Computed values

Crystal & Method & Remark & Harmonic heat capacity (500 K) [J/(g K)] & Harmonic heat capacity (600 K) [J/(g K)] \\
\hline
amorphous Hf43Y37La15Al5 oxide & r2SCAN+rVV10 & a learned potential made the glass & 0.386 & 0.397 \\